Simulation summary

zinc-blende gallium(III) arsenide, Pt_Ga, charge +1, spin 1, about Cs symmetry, nucleus: As with 4 Ga at 2.45 to 2.46 Å, 6.18 Å from the atom with the most spin | PBEsol on HSE06 geometries (remark: the ground state is unsure; sensitive to the k-mesh) | CQ(⁷⁵As) 15.8 MHz | Voronoi spin population of the atom 0.024 electrons
hexagonal gallium(III) nitride, Cd_Ga-As_N complex, charge 0, spin 1/2, about Cs symmetry, nucleus: As with 3 Ga at 2.27 to 2.28 Å and 1 Cd at 2.47 Å, part of the defect and with the most spin | HSE06 | CQ(⁷⁵As) 231 MHz | η 0.02 | Voronoi spin population of the atom 0.489 electrons | spin-up minus spin-down s occupation in the atom's PAW sphere 0.007 electrons | spin-up minus spin-down p occupation in the atom's PAW sphere 0.287 electrons